Calculated properties

According to r²SCAN+rVV10, the band of the O-H stretch of hydrogen-bonded OH bonded to Si (one mode per cell) at the reacting site after the step O-MoCl3(OH)* + H2O → O-MoCl2(OH)2* + HCl (earlier: MoCl5 binds at O-H and loses Cl as HCl, then H2O replaces the grafted group's Cl with OH, releasing HCl) on low-cristobalite SiO2(101) (single-silanol coverage: 4.9 nm⁻²) (cell covering 1.6 square nanometres) (remark: the product may have lower forms) has an average interatomic distance in the bonds that stretch of 0.973 Å, a Cartesian interatomic force constant along the bond of 43.8 eV/Å² and a hydrogen-to-oxygen distance in the hydrogen bond of 1.88 Å.